the (101̄6)[12̄10] symmetric tilt grain boundary of hcp Os was studied in r²SCAN, where its minimum Os-Os distance equals 2.58 Å.